DFT results

Calculations on the (110) surface of rock-salt ScN (Fm-3m) (9.6 Å film) with RPBE yield an electron affinity of 2.72 eV. Calculations on an atomically thin sheet of aurivilliusite (Hg₂OI) (1 layer) with PBE+D3(BJ) (remark: doubtful: the cell's symmetry or starting geometry may have kept it from a lower structure) yield an electron affinity of 4.20 eV. With WC, we obtain for the (0001) surface of In2S3 (R-3c) (11.6 Å film) an electron affinity of 5.87 eV. With GGA-PBE, we obtain for the (11-20) surface of Cd2AsCl (P3m1) (9.0 Å film) an electron affinity of 4.37 eV. With r²SCAN, we obtain for the (101̄0) facet of ordered Sn₀.₅Ge₀.₅ (P3̄m1) (3.7 Å film, hydrogen-capped) an electron affinity of 4.03 eV. With GGA-PBE, we obtain for the (010) surface of Mg2SnS3 (Immm) (11.0 Å film) an electron affinity of 2.99 eV. With LDA, we obtain for an atomically thin sheet of tungsten difluoride dioxide (WO₂F₂) an electron affinity of 6.43 eV. With GGA-PBE, we obtain for a thin (110)-oriented layer of ordered Ga₀.₅Al₀.₅N (about 10 Å thick ({100} on the underlying cubic axes)) an electron affinity of 3.57 eV.